compound & symmetry & system & method & density [g/cm3] & energy of cohesion [eV atom⁻¹] & total DOS at the Fermi energy [per eV per atom] \\
\hline
Rb₂TlHgF₆ & Fm3̄m & - & r2SCAN meta-GGA & 5.90 & 3.17 & 0.16 \\
NaPd₄S₈ & P1̄ & ISPIN = 1 & r2SCAN meta-GGA & 3.95 & 3.54 & 0.331 \\